NaLi2TlTe3 (P4/mmm); PBEsol (remark: doubtful); DOS within ~0.4 eV of EF 0.407 states/eV per atom
hexagonal Mn₅Si₃, Co_Mn (8-fold site), dopant: Co, 5%; PBE; DOS within ~0.4 eV of EF 0.909 states/eV per atom; spin polarization ratio near the Fermi energy -7.77 %; M_tot per cell 44.73 Bohr magnetons; largest single-site spin moment (m_max) 2.769 Bohr magnetons
TaWTeS₃, ultrathin sheet; LDA+SOC; DOS within ~0.4 eV of EF 0.466 states/eV per atom
CaHgBi (F4̄3m), neutral Hᵢ, supercell size: 24 atoms; r2SCAN; DOS within ~0.4 eV of EF 0.468 states/eV per atom